Calculations on Ag2HgSnS4 (I-42m) (+1% uniaxial strain along [001], other dimensions held) with r²SCAN yield an E(ε) − E(0) of 0.538 meV/atom and a uniaxial stress σ (positive in tension) of 0.694 GPa.
With HSE06+D3(BJ), we obtain for monoclinic Au₂MgF₈ (C2/m) a formation enthalpy of -1.71 eV atom⁻¹.
Calculations on trigonal VSnS₃Se (P3m1) with HSE yield a largest local spin magnetic moment μ_spin of 1.182 μB.
Calculations on orthorhombic ordered In₀.₅Ga₀.₅BN₂ (Amm2) with AM05 yield an average volume per atom of 9.2 Å3/atom.
With GGA-PBEsol, we obtain for chalcopyrite CuBS₂ (uniaxially strained by -0.5% along [110]) a static dielectric constant ε0 of 9.7.
Calculations on KHCl2 (I4/mcm) with HLE17 (remark: doubtful) yield a hole conductivity effective mass (directional harmonic mean) of 1.839 m_0.
With MACE-MPA-0 (machine-learned potential), we obtain for ZrCu2Sn2 (I4/mmm) (remark: without LO-TO splitting) a top zone-centre optical mode of 208 1/cm.
With r2SCAN-L, we obtain for hexagonal CuPt₂ (P6₃/mmc) a N(E) within ~0.2 eV of EF of 0.944 states/eV per atom.
Calculations on tetragonal W₃Ta (P4/mmm) with r²SCAN (remark: without LO-TO splitting) yield a top zone-centre optical mode of 219 1/cm.
Calculations on tetragonal Mn₂LuSi₂ (I4/mmm) with GGA-PBEsol yield an average volume per atom of 14.6 Å3/atom.
With r2SCAN+D3(BJ), we obtain for trigonal ordered Sn₀.₇₅Ge₀.₂₅S₀.₅Se₁.₅ (P3m1) (-1.6% equibiaxial strain in (0001)) an a-axis length of 3.669 Å, a unit-cell parameter c of 24.84 Å, a mass density of 5.544 g/cm³, a ⟨dNN⟩ of 2.615 Å, a shortest Ge–X distance (X in the first shell) of 2.577 Å and a largest Ge–ligand distance in the first coordination shell of 2.579 Å.
Calculations on trigonal GaGeP (P3m1) ([0001]–[112̄0] shear strain: +4.5%) with BLYP yield an E(ε) − E(0) of 5.991 meV/atom and a stress in shear of 1.834 GPa.
With HSE, we obtain for AuAlS2 (P2/c) (+1.5% uniaxial strain along [001]) (remark: without LO-TO splitting) a top zone-centre optical mode of 440 1/cm.
Calculations on tetragonal ordered Mg₀.₅Zn₀.₅Hf₀.₂₅Zr₁.₇₅ (I4mm) (uniaxially strained by +2% along [001]) with GGA-PBEsol (remark: without LO-TO splitting) yield a top zone-centre optical mode of 233 1/cm.
With BEEF-vdW, we obtain for InSnF5 (Immm) (+0.75% biaxial strain in the (001) plane) a calculated smallest valence-to-conduction band gap at the same k-point of 2.779 eV.
With r²SCAN, we obtain for rhombohedral RhRb₃F₆ (R3̄) an electron effective mass of 3.03 m_0.